CsH2N in Cm, +2% biaxial strain in the (100) plane, other dimensions held by DFT (PBEsol) -> frequency of the lowest Γ-point optical mode (negative values denote imaginary frequencies) 37.27 cm^-1, orientationally averaged electronic relative permittivity ε_r,∞ 2.905, directionally averaged long-wavelength refractive index 1.704
MoRuIrO6 in P3m1, +1% biaxial strain in the (0001) plane, other dimensions held by PET-OMat-S (machine-learned potential) -> frequency of the lowest Γ-point optical mode (negative values denote imaginary frequencies) 142.5 cm^-1
Al3PBi2 in #156 by DFT (r2SCAN) -> frequency of the lowest Γ-point optical mode (negative values denote imaginary frequencies) 25.91 cm^-1
MnIn in P6/mmm, +2% uniaxial strain along [11-20] by DFT (r2SCAN) -> frequency of the lowest Γ-point optical mode (negative values denote imaginary frequencies) 55.81 cm^-1
Ir5Cd in #123 by hybrid DFT (HSE06) -> frequency of the lowest Γ-point optical mode (negative values denote imaginary frequencies) 66.78 cm^-1
K5H4F in R-3m, +3.6% shear strain between [0001] and [11-20] by DFT (r2SCAN) -> frequency of the lowest Γ-point optical mode (negative values denote imaginary frequencies) 49.10 cm^-1
BeAg2HfTe3Se in #1 by DFT (r2SCAN) -> frequency of the lowest Γ-point optical mode (negative values denote imaginary frequencies) 29.11 cm^-1
Zr3Te in #221 by MACE-MPA-0 (machine-learned potential) -> frequency of the lowest Γ-point optical mode (negative values denote imaginary frequencies) 124.2 cm^-1
Ti2Se in #194, ε_biax = -2.4% in the (0001) plane by DFT (PBEsol) -> frequency of the lowest Γ-point optical mode (negative values denote imaginary frequencies) 96.66 cm^-1
TiNbTa4 in #216, constrained to the TiNbCr4 lattice by MACE-MPA-0 (machine-learned potential) -> frequency of the lowest Γ-point optical mode (negative values denote imaginary frequencies) -84.05 cm^-1
NaIn2GaCl4 in #10 by DFT (PBEsol) -> frequency of the lowest Γ-point optical mode (negative values denote imaginary frequencies) -36.23 cm^-1
Be6S5O in #157, ε_biax = +0.8% in the (0001) plane by r2SCAN+D3(BJ) -> frequency of the lowest Γ-point optical mode (negative values denote imaginary frequencies) 182.5 cm^-1, orientationally averaged electronic relative permittivity ε_r,∞ 4.878, directionally averaged long-wavelength refractive index 2.209, n_e − n_o 0.016
Mo2Ru3Ni in P3m1 by PET-OMat-S (machine-learned potential) -> frequency of the lowest Γ-point optical mode (negative values denote imaginary frequencies) 66.31 cm^-1
V2AlC MAX phase, +4.5% uniaxial deformation along [1-100], cell otherwise fixed by DFT (PBEsol) -> frequency of the lowest Γ-point optical mode (negative values denote imaginary frequencies) 104.5 cm^-1
Ti2Se3 in #167, ε_biax = +0.5% in the (0001) plane by DFT (r2SCAN) -> frequency of the lowest Γ-point optical mode (negative values denote imaginary frequencies) 86.15 cm^-1
inverse perovskite Sc3InN, -3.6% uniaxial deformation along [110], cell otherwise fixed by DFT (PBEsol) -> frequency of the lowest Γ-point optical mode (negative values denote imaginary frequencies) 154.7 cm^-1
Ga2NAs in P3m1, +1.5% biaxial strain in the (11-20) plane by N12 -> frequency of the lowest Γ-point optical mode (negative values denote imaginary frequencies) 53.05 cm^-1
LiHF2 in R-3m by DFT (PBEsol) -> frequency of the lowest Γ-point optical mode (negative values denote imaginary frequencies) 156.1 cm^-1, orientationally averaged electronic relative permittivity ε_r,∞ 1.938, directionally averaged long-wavelength refractive index 1.392, n_e − n_o 0.099 [experimental value: refractive index = 1.319 (at 589 nm, middle principal value)]
rutile TiO2 in #136 by DFT (PBEsol) -> frequency of the lowest Γ-point optical mode (negative values denote imaginary frequencies) 65.36 cm^-1
WCl6 in R-3, at 8 GPa by r2SCAN+D3(BJ) -> frequency of the lowest Γ-point optical mode (negative values denote imaginary frequencies) 122.4 cm^-1
MgPt2In in #25 by BEEF-vdW -> frequency of the lowest Γ-point optical mode (negative values denote imaginary frequencies) 20.64 cm^-1
In2ZrCl6 in #164 by r2SCAN+rVV10 -> frequency of the lowest Γ-point optical mode (negative values denote imaginary frequencies) -33.28 cm^-1
CsAlF4 in P4/mmm, on the lattice of RbAlF4 by DFT (LDA) -> frequency of the lowest Γ-point optical mode (negative values denote imaginary frequencies) 104.5 cm^-1
TiRu2IrAl2 in #65 by optB88-vdW -> frequency of the lowest Γ-point optical mode (negative values denote imaginary frequencies) 113.5 cm^-1